First-principles data

We ran r2SCAN on TaMo15 [Pm-3m, #221] ((001)-plane biaxial strain: +1.5%) and found that its density of states within about 0.4 eV of the Fermi energy is 0.574 states/eV per atom and its average of the two in-plane principal stresses (tension taken as positive) is 8.068 GPa.

We ran r2SCAN on Zr3Pd3Al2Ga [Amm2] (Amm2 order with 33% unlike pairs) and found that its density of states within about 0.4 eV of the Fermi energy is 0.450 states/eV per atom.

When CoPdZrSi2 [C2, #5] is calculated with PBEsol, the density of states within about 0.4 eV of the Fermi energy is 0.614 states/eV per atom and the relative energy vs. I-4m2 ordering is -25.69 meV per atom.

We ran r2SCAN on Nb2MoIr3Co6 [Pmmm, #47] ((001)-plane biaxial strain: -1.2%) and found that its density of states within about 0.4 eV of the Fermi energy is 0.650 states/eV per atom, its DOS spin polarization near EF is -30.09 % and its maximum spin magnetic moment on a single atom is 1.046 μ_B.